Mo1 Nb2 V1 (C2); RPA@r²SCAN (remark: doubtful: it includes the strain energy of another functional's geometry); enthalpy of mixing ΔH_mix from the Immm end members V₃Mo and Nb₃Mo: 29.11 meV/atom